crystal & space group & system & theory & remark & result \\
\hline
amorphous In-Ga-Zn oxide (In:Ga:Zn = 2:1:1) & - & O atom (neighbours Ga at 1.87 Å (which has 4 O), In at 2.14 Å (6 O), In at 2.24 Å (5 O), In at 2.32 Å (4 O); 2.65 Å from the defect) at an O vacancy with one H 2.9 Å away (charge -1; as H on metal; the missing O was bonded to 2 In, 1 Ga and 1 Zn; the metals nearest to the vacant site are Ga at 1.6 Å, In at 1.9 Å, Zn at 2.3 Å, In at 2.3 Å and Zn at 3.0 Å) & HSE06 ΔSCF on r2SCAN geometries & not checked against measurements; a learned potential made the glass; it may ionize in a larger cell; metals trap two of the electrons, and in HSE06 such forms are almost never as stable as charge +1; without the cell's charged background, about 0.2 eV higher per unit of positive charge & O 1s chemical shift in binding energy, referenced to the average of all O sites in the defect-free film -0.36 eV \\
amorphous In-Zn mixed oxide with a molar In-to-Zn ratio of 2:1 & - & O atom (bonded to 3 In; 2.67 Å from the defect) at interstitial H (charge -1; as H on metal; nearest metals In at 1.8 Å, In at 1.9 Å, Zn at 2.9 Å, In at 3.0 Å and In at 3.2 Å) & r2SCAN & not checked against measurements; a learned potential made the glass; usually not the lowest form at this charge; without the cell's charged background, about 0.2 eV higher per unit of positive charge; with the core hole its sign may differ & initial-state O 1s binding energy relative to the average for oxygen in the defect-free film 0.24 eV; initial-state O 1s core-level shift (CLS) from the same atom's binding energy in the pristine structure 0.06 eV \\
2H-AlN & - & N–N complex (N_i–N_i), charge +2, Cs symmetry, local vibrational mode: the 2nd highest of 4, shared by the defect's N and N & r2SCAN & - & harmonic isotopic shift on replacing both ¹⁴N atoms of the defect with ¹⁵N -36.3 1/cm; harmonic mode shift Δν on ¹⁵N labelling of one ¹⁴N site 1.34 Å away from the defect N -7.5 1/cm \\
α-cristobalite SiO2(101) slab bearing 4.9 single silanols (≡Si-OH) per square nanometer of surface & - & band of the O-H stretch of hydrogen-bonded OH bonded to Si (the lower in wavenumber of 2 such; one mode per cell) at the reacting site after the step Hf-O-H* + ZnEt2 → Hf-O-ZnEt* + C2H6 (earlier: HfCl4 binds at O-H and loses Cl as HCl, then H2O replaces the grafted group's Cl with OH, releasing HCl (three times)), 1.6 nm² cell & r2SCAN+rVV10 & such values missed their lab check in r2SCAN+rVV10; the product may have lower forms & harmonic wavenumber 2945 1/cm; harmonic frequency with H replaced by D 2159 1/cm \\
non-crystalline In–Ga–Zn oxide with [In]:[Ga]:[Zn] = 2:3:1 & - & Ga atom (bonded to 4 O; 3.59 Å from the defect) at an O vacancy holding one H (charge +1; as H on metal; the missing O was bonded to 2 In, 1 Ga and 1 Zn; nearest metals Ga at 2.1 Å, In at 2.2 Å, Zn at 2.3 Å, In at 2.9 Å and Ga at 3.5 Å) & HSE06 on r2SCAN geometries & such values missed their lab check; a learned potential made the glass & ⁷¹Ga QCC (C_Q) -16.2 MHz \\
bare (110) face of GaAs & - & surface Ga atom (bonded to 3 As, and to N of the adsorbate; 0.2 Å below the adsorbate-free surface's top heavy atom) beside intact adsorbed SiMe2(NMe2)2, coverage 0.74 per nm² & r2SCAN ΔSCF on r2SCAN+rVV10 geometries & its lab check passed, but had no case like this; its calibration, in a metal, may not carry over & Ga 2p3/2 binding energy (referenced to the vacuum level of the adsorbate-free surface, calibrated to one measured line) 1121.92 eV \\
Mo(110) (clean) & - & band of the antisymmetric C-H stretch of CH3 bonded to three Mo (the lower in wavenumber of 2 such; one mode per cell) at the reacting site after the step NMe2* → NMe* + CH3* (earlier: NMe2 is adsorbed alone), 1.1 nm² cell & r2SCAN+rVV10 & not checked against measurements; the product may have lower forms & infrared band strength per cell for out-of-plane polarisation 0.0 km/mol \\
W_Zn-H complex near the a-Al2O3/a-InGaZn4O7 interface & - & 6.9 Å into the amorphous InGaZn4O7 from interface 1 & HSE06 & one site in one model; this method missed its lab check & A_iso(183W) of the atom with the highest spin population, q = +4 -10.6 MHz \\
hydroxylated α-Al2O3(0001) surface with 15.3 bridging OH groups per nm² & - & band of the O-H stretch of hydrogen-bonded OH bonded to two Al (the lower in wavenumber of 2 such; one mode per cell) at the reacting site after the step O-SiMe3* + ZnEt2 → O-ZnEt* + SiMe3Et (earlier: SiMe3(NMe2) binds at O-H and loses NMe2 as HNMe2), 1.4 nm² cell & r2SCAN+rVV10 & such values missed their lab check in r2SCAN+rVV10; the product may have lower forms & harmonic wavenumber 3496 1/cm; harmonic frequency with H replaced by D 2546 1/cm \\
HCOOH* decomposition to COOH* and H* on the (111) face of iridium carrying 3.1 acetylacetonate groups per square nanometer & - & 1.61 nm² cell, acac: acetylacetonate & harmonic transition-state theory on r2SCAN+rVV10//rev-vdW-DF2 & the same calculation in rev-vdW-DF2 missed its lab check on clean surfaces' barriers; the layer rearranges into a lower form than its reference; the layer has a lower arrangement that the search missed; counts from the reactant's rearranged layer; the top may be too high, as its layer is in a higher form than the reactant's; the search may have missed a lower arrangement of the layer & base-10 logarithm of the forward reaction rate constant in s⁻¹ at 200 °C 8.1; base-10 logarithm of the forward reaction rate constant in s⁻¹ at 300 °C 8.6; base-10 logarithm of the forward reaction rate constant in s⁻¹ at 400 °C 9.0 \\
one He atom on free-standing graphene with a trivacancy & - & in its physisorption well & r2SCAN+rVV10 & - & guest–midplane distance 2.79 angstrom; lateral separation from the defect centre 0.12 angstrom; Bader net charge Q_He -0.01 e; closest He···C contact distance between guest and sheet 3.24 angstrom; maximum atomic displacement in the sheet 0.01 angstrom; net spin magnetisation 1 Bohr magnetons \\
the reaction cyclo[C(CHC)CH(O)CHCHCH]* + O* → cyclo[C(CHC)CH(O)CHCCH]* + OH* on Rh(100) & - & - & r2SCAN+rVV10//rev-vdW-DF2 & the same calculation in rev-vdW-DF2 missed its lab check & energy barrier measured from the isolated adsorbed reactants 1.49 eV \\
intermetallic CuAl2 & I4/mcm, No. 140 & free-standing 0.75 nm thick (101) film, 12 atomic layers, both faces Al-terminated and cut 0.34 Å above the next Cu layer, with 4.3 O atoms/nm² adsorbed in an ordered layer on the top face & RPBE on rescaled r2SCAN geometries & this method missed its lab check on elements' work functions & average work function of the top and bottom surfaces 4.33 eV \\
non-crystalline In–Ga–Zn oxide with [In]:[Ga]:[Zn] = 5:1:3 & - & O atom (bonded to 3 In and 1 Zn; 3.10 Å from the defect) at an O vacancy holding one H (charge +1; as H on metal; the missing O was bonded to 3 In and 1 Zn; nearest metals Zn at 1.9 Å, In at 2.1 Å, In at 2.2 Å, In at 2.8 Å and Zn at 3.0 Å) & HSE06 on r2SCAN geometries & such values missed their lab check; a learned potential made the glass & ¹⁷O C_Q 2.53 MHz \\
hexagonal BN & - & Be–C complex (BeB–CN), at the measured lattice, charge 0, spin 1, about C2v symmetry, nucleus: B with 3 N at 1.41 to 1.47 Å, 3.05 Å from the atom with the most spin, mean of 2 alike & PBEsol on HSE06 geometries & the ground state is unsure & isotropic component of the boron-11 hyperfine interaction -1.73 MHz; ¹¹B anisotropic hyperfine constant b (A∥ = a + 2b) 0.45 MHz; nuclear quadrupole coupling constant of ¹¹B 3.50 MHz; net unpaired spin inside the atomic Voronoi polyhedron 0.006 electrons \\
aqueous cleavage of the Si-N bond of SiCl(OH)2-NHSiH3 (a cluster model of nitride with leftover Cl) by H2PO4⁻ & - & 3 further explicit waters, etchant at 1 mol/L, associative path & r2SCAN-D4/SMD//B3LYP-D4 & this method missed its lab check; the change with temperature is unreliable; ωB97M-V's Si-N barriers are far below those from measured etch rates & log10 k (Eyring, per bond, k in s⁻¹, 80 °C, 1 M etchant) 8.6; log10 k (Eyring, per bond, k in s⁻¹, 160 °C, 1 M etchant) 7.4 \\
Sr-Zr co-doped wurtzite GaN with 4.17% Sr and 4.17% Zr on the cation sites & - & stress-free, one quasi-random Ga44Sr2Zr2N48 cell, uniform polarization reversal through the layered hexagonal structure & r2SCAN+rVV10 & this method missed its lab check; real films switch at far lower fields & intrinsic coercive field from the maximum slope of the switching path, forward 36.8 MV/cm; backward intrinsic coercive field (maximum-slope estimate from the switching path) 35.6 MV/cm \\
non-crystalline In–Ga–Zn oxide with [In]:[Ga]:[Zn] = 4:1:1 & - & In atom (bonded to 6 O at 2.06 to 2.39 Å), defect-free, quenched sample 7 & r2SCAN & such values missed their lab check, which had only other elements; a learned potential made the glass; the sign means little, as η is near 1 & indium-115 quadrupolar coupling C_Q 139 MHz; electric field gradient asymmetry parameter 0.96 \\
monoclinic HfO2 & - & Mg–Cu complex (Mg_Hf–Cu_i), charge 0, spin 1/2, about C1 symmetry, nucleus: O with 1 Cu at 1.90 Å, 2 Hf at 2.08 to 2.16 Å and 1 Mg at 2.27 Å, 1.9 Å from the atom with the most spin & DD-PBE0 on HSE06 geometries & - & isotropic ¹⁷O hyperfine constant A_iso -34.2 MHz; uniaxial hyperfine constant b of the oxygen-17 nucleus (A∥ = a + 2b) -16.6 MHz; quadrupolar coupling constant χ of oxygen-17 -3.49 MHz; net unpaired spin inside the atomic Voronoi polyhedron 0.093 electrons \\
TiSi2(C54)(001), rearranged from the bare surface, at 0.6 adsorbed F per nm² & - & 1.57 nm² cell & RPBE//r2SCAN+rVV10 & a rebuilt layer, which a real surface needn't reach & work function (WF) 4.34 eV; ΔΦ relative to the unmodified surface 0.05 eV \\
amorphous InGaZnO4 quenched at 3 K/ps & - & Zn atom (neighbours O at 1.88, 1.96 and 1.97 Å; nearest metal Zn at 2.87 Å; 2.32 Å from the defect) at an O vacancy with one H 4.1 Å away (charge 0; as H on metal; the missing O was bonded to 1 In, 1 Ga and 1 Zn; the metals nearest to the vacant site are In at 2.2 Å, Zn at 2.3 Å, In at 2.5 Å, Zn at 2.5 Å and Zn at 3.2 Å) & r2SCAN & a learned potential made the glass; the structure isn't a minimum in HSE06; it may ionize in a larger cell; this form is never the stable one in HSE06 & integrated s spin density within the atom's PAW sphere 0.010 electrons; l = 1 projected spin population in the atom's PAW augmentation sphere 0.007 electrons; d-projected spin population within the atomic PAW sphere 0.007 electrons \\
gas-phase dissociative ionization e⁻ + MgPhCl → MgCl + Ph⁺ + 2 e⁻ & - & - & CCSD(T)//ωB97X-D3(BJ) & not checked against measurements & thermochemical onset at 0 K 11.41 eV \\
uncoated wurtzite-phase ZnO (10-10) & - & ordered monolayer of the phosphonic acid C6H2F5O3P (R-PO(OH)2 → RPO3H* + H*, R = pentafluorophenyl, H* on a surface anion), 2.39 molecules per nm², 2 per cell & r2SCAN+rVV10 on rev-vdW-DF2 geometries & this kind of calculation missed its lab check; such changes were mostly too negative; protons moved, so the layer isn't quite the equation's product & change in work function after coating, taken as the vacuum-level step with band bending neglected 1.01 eV \\
4H-SiC & P63mc, No. 186 & C–O complex (CSi–OC), 4H polytype, charge +1, spin 1/2, on the hexagonal site of C and the quasi-cubic site of Si, about Cs symmetry & r2SCAN on HSE06 geometries & - & total spin-up minus spin-down population of the C atoms 0.73 electrons; total spin-up minus spin-down population of the O atoms 0.02 electrons; total spin-up minus spin-down population of the Si atoms 0.26 electrons \\